Computed values

DFT (LDA) run on (100)-oriented MnAg3S4 surface [I-42m, tetragonal], d_slab = 8.4 Å finished: magnetic moment per atom = 0.3 μB per atom
HSE12 run on FeRh2Ge, (100) film, thickness t ≈ 8 Å (ordered-cell indices), Mn substitution at the outermost Fe sites finished: magnetic moment per atom = 1.2 μB per atom
optB86b-vdW run on Pt4In, (100) film, about 9 Å thick ({310} on the underlying cubic axes), with Ni for the outermost Pt finished: magnetic moment per atom = 0.1 μB per atom
hybrid DFT (HSE06) run on HfNbTi2O8 [Cmmm], (100) surface, 9.9 Å film finished: magnetic moment per atom = 0.1 μB per atom
SCAN+rVV10 run on (100)-oriented SrMnSb2 surface [P4/nmm, tetragonal], d_slab = 6.5 Å (remark: not the ground state) finished: magnetic moment per atom = 0.7 μB per atom
rVV10 run on CrPd2O6 [C2/m], sheet, 2 layers finished: magnetic moment per atom = 0.2 μB per atom
DFT (r2SCAN) run on Cr2Ag2SbS6 [C2/m], (010) surface, 10.7 Å film finished: magnetic moment per atom = 0.5 μB per atom
DFT (r2SCAN) run on Fe2Co3Ni4 [C2/m, monoclinic] finished: magnetic moment per atom = 1.6 μB per atom
hybrid DFT (HSE06) run on (110)-oriented CrPt5 surface [P4/mmm, tetragonal], d_slab = 7.7 Å (remark: doubtful: the cells may differ in a second way, such as a distortion that only some of them made, so their differences needn't come from the stated change) finished: magnetic moment per atom = 0.3 μB per atom
DFT (LDA) run on AgSnMnTe3, (001) film, thickness t ≈ 9 Å (ordered-cell indices), Se substitution at the outermost Te sites finished: magnetic moment per atom = 0.7 μB per atom
hybrid DFT (HSE06) run on Sr2ZrMnO6 [Fm-3m, cubic] (remark: not the ground state) finished: magnetic moment per atom = 0.3 μB per atom
DFT (PBEsol) run on PdFe5Pt [Cm] finished: magnetic moment per atom = 2.0 μB per atom
DFT (r2SCAN) run on Ca2MnBiO6 [C2/m, monoclinic] finished: magnetic moment per atom = 0.3 μB per atom
PBEsol+SOC run on (001)-oriented NaCl-type USb surface, d_slab = 18.3 Å finished: magnetic moment per atom = 1.1 μB per atom
DFT (LDA) run on (10-10)-oriented Co2Ni2Cu surface [P-3m1, trigonal], d_slab = 8.5 Å finished: magnetic moment per atom = 0.9 μB per atom
r2SCAN+D3(BJ) run on ZnVO3 [Pnma], (100) surface, 5.1 Å film finished: magnetic moment per atom = 0.2 μB per atom
rVV10 run on Ti2MnSe6 [C2/m, monoclinic] finished: magnetic moment per atom = 0.3 μB per atom
BEEF-vdW run on Ti8MnFe5Pd2 [I4/mmm, tetragonal] finished: magnetic moment per atom = 0.0 μB per atom
DFT (r2SCAN) run on Fe2IrRh6 [C2/m, monoclinic] finished: magnetic moment per atom = 0.8 μB per atom
DFT (r2SCAN) run on (100)-oriented CaCo2B2N surface [I4/mmm, tetragonal], d_slab = 5.1 Å finished: magnetic moment per atom = 0.3 μB per atom
MVS run on MgLaYAl, (110) film, ~8 Å thick, outermost La replaced by Ce finished: magnetic moment per atom = 0.4 μB per atom
vdW-DF-C09 run on Co4Pt4Ni [I4/mmm, tetragonal] finished: magnetic moment per atom = 1.0 μB per atom
hybrid DFT (HSE06) run on (101)-oriented Fe5Co4Pd surface [P4/m, tetragonal], d_slab = 10.4 Å finished: magnetic moment per atom = 2.4 μB per atom
hybrid DFT (HSE06) run on La2Co3RhPt6 [C2/m, monoclinic] (remark: not the ground state; doubtful: the cell isn't fully relaxed) finished: magnetic moment per atom = 0.7 μB per atom